Simulation summary

crystal  space group  method  energy of mixing from MgHgTe2 and MgHgSe2 in the Pmn21 structure [meV/atom]
ordered Mg$_{0.5}$Hg$_{0.5}$Te$_{0.25}$Se$_{0.75}$  Pm, monoclinic  WC  22.00